{"compound": "amorphous SiO2 with 4.1 OH/nm²", "system": "reaction [C2H3O2]* + HfCl4 → Cl* + [C2H3O2]HfCl3 at a full inhibitor layer of acetic acid (bound by AcOH + OH* → C2H3O2* + H2O; 3.4 per nm²), A = 1.45 nm², P = 10 Pa", "method": "transition-state theory on HSE06-D3(BJ)//r2SCAN+rVV10", "remark": "not checked against measurements; an unconfirmed saddle; one patch of a glass that a learned potential made; the slab has a lower form; with estimated vibrations", "log10 of the rate constant from the adsorbed state in s⁻¹ at 250 °C": -0.1}